At the r2SCAN+rVV10 with HSE06 band edges level, Fm-3m Pt(100) on I4/mmm BaO2(001) (remark: this method failed a lab check: a barrier's change between two metals on one substrate) shows an electron barrier of 2.37 eV and a hole barrier of 1.48 eV.
At the r2SCAN+rVV10 level, HfSi2O6 (space group C2/c) shows a work of adhesion to Ag(111) by r2SCAN+rVV10 of 0.18 J/m², an energy of the interface with Ag(111) by r2SCAN+rVV10 of 2.30 J/m² and a wetting ratio with Ag(111) by r2SCAN+rVV10 of 0.07.
According to r2SCAN+rVV10, PbTi<sub>3</sub>O<sub>7</sub> (100) grown on Rb<sub>2</sub>PtS<sub>2</sub> (001) has a work of separation of 0.996 J/m², a shortest distance across of 2.65 Å and an interface dipole of 1.35 eV.
According to r2SCAN+rVV10 with HSE06 band edges, a PtCoO<sub>2</sub> (01-12) contact to Ge (110) (remark: this method failed a lab check: a barrier's change between two metals on one substrate) has an electron barrier of 0.600 eV and a hole barrier of 0.0709 eV.
According to r2SCAN+rVV10, P-31c Ti6O(0001) on P63/mmc Mg(0001), fit 2 has a work of separation of 2.53 J/m², a shortest distance across of 2.79 Å and a contact potential of 0.679 eV.
At the r2SCAN+rVV10 level, Cmcm La3TaO7(001) on Pm-3m SrTiO3(110) shows a work of separation of 1.43 J/m², a shortest distance across of 2.03 Å and an interface dipole of -0.957 eV.
At the r2SCAN+rVV10 level, Nb (111) grown on Y<sub>2</sub>SiO<sub>5</sub> (11-1), coincidence cell 2 shows a shortest distance across of 2.06 Å and an interface dipole of 1.73 eV.
At the r2SCAN+rVV10 with HSE06 band edges level, a LaSe (100) contact to Ag<sub>2</sub>SiS<sub>3</sub> (001) (remark: this method failed a lab check: a barrier's change between two metals on one substrate) shows an electron barrier of -0.0138 eV and a hole barrier of 2.52 eV.
According to r2SCAN+rVV10, P21/c TlAsS2(001) on P63mc InN(11-20) has a work of separation of 1.02 J/m², a shortest distance across of 1.89 Å and an interface dipole of -0.165 eV.
According to r2SCAN with HSE06 band edges, a Zr/Ga<sub>2</sub>AsSb (110) stack (remark: this method failed a lab check: a barrier's change between two contacts on one III–V crystal; this method failed a lab check: a barrier's change between two nitrides or other such compounds on Si or Ge) has an electron barrier of 0.0990 eV and a hole barrier of 0.313 eV.
According to r2SCAN+rVV10, c-BN (110) grown on InAs (110) has a work of separation of 0.393 J/m², a shortest distance across of 2.29 Å and an interface dipole of 0.856 eV.
At the r2SCAN+rVV10 level, GaSb (110) grown on BaGeF<sub>6</sub> (01-12) shows a work of separation of 0.224 J/m², a shortest distance across of 2.19 Å and an interface dipole of 0.142 eV.
According to r2SCAN+rVV10, Ta<sub>2</sub>C (0001) grown on HgI<sub>2</sub> (001) (remark: this method failed a lab check: work of separation) has a work of separation of 2.10 J/m².
According to r2SCAN+rVV10 with HSE06 band edges, trigonal SiO<sub>2</sub> (10-11) covered by Li<sub>2</sub>PdO<sub>2</sub> (001), coincidence cell 2 has a valence offset (film less substrate) of 2.40 eV.
According to r2SCAN+rVV10, P63/m Ca5P3O12F(10-11) on P42/mnm TiO2(101) has a work of separation of 0.898 J/m², a shortest distance across of 1.97 Å and an interface dipole of -1.31 eV.
At the a dielectric-dependent hybrid + spin-orbit coupling level, the KTaO<sub>3</sub>–Ba<sub>0.5</sub>Pb<sub>0.5</sub>Sn<sub>0.25</sub>Ti<sub>0.75</sub>O<sub>3</sub> heterointerface, strained to Ba<sub>0.5</sub>Pb<sub>0.5</sub>Sn<sub>0.25</sub>Ti<sub>0.75</sub>O<sub>3</sub> (001) (remark: this method failed a lab check: barrier for electrons) shows an electron barrier from the first layer into the second of -0.296 eV.
According to r2SCAN+rVV10 with HSE06 band edges, Im-3m Mo(110) on Pnma NdRhO3(100) (remark: this method failed a lab check: a barrier's change between two metals on one substrate; 4f levels left out) has an electron barrier of 0.919 eV and a hole barrier of 1.34 eV.
According to r2SCAN+rVV10 with HSE06 band edges, Bi (0001)/PbF<sub>2</sub> (111) (fluorite type) has an electron barrier of 2.39 eV.
According to r2SCAN+rVV10, RuO<sub>2</sub> (110) grown on Sr<sub>3</sub>Ti<sub>2</sub>O<sub>7</sub> (001) has a shortest distance across of 1.85 Å and an interface dipole of 2.09 eV.
At the r2SCAN+rVV10 level, InN (10-10) grown on SrTiO<sub>3</sub> (100) shows a work of separation of 1.48 J/m², a shortest distance across of 1.95 Å and an interface dipole of -0.670 eV.
At the r2SCAN+rVV10 level, RuO<sub>2</sub> (110) grown on SrTiO<sub>3</sub> (100), coincidence cell 2 shows a shortest distance across of 1.87 Å and an interface dipole of 0.199 eV.
At the r2SCAN+rVV10 with HSE06 band edges level, an Ag (111) contact to BaZnF<sub>4</sub> (110), coincidence cell 3 (remark: this method failed a lab check: a barrier's change between two metals on one substrate) shows an electron barrier of 3.07 eV and a hole barrier of 4.09 eV.
According to r2SCAN+rVV10 with HSE06 band edges, P63/mmc Re(0001) on Pnma Sb2Se3(100) (remark: this method failed a lab check: a barrier's change between two metals on one substrate) has an electron barrier of 0.717 eV and a hole barrier of 0.624 eV.
According to r2SCAN+rVV10 with HSE06 band edges, a TaB<sub>2</sub> (10-11) contact to BeAl<sub>2</sub>O<sub>4</sub> (010) (remark: this method failed a lab check: a barrier's change between two metals on one substrate) has an electron barrier of 3.63 eV and a hole barrier of 4.77 eV.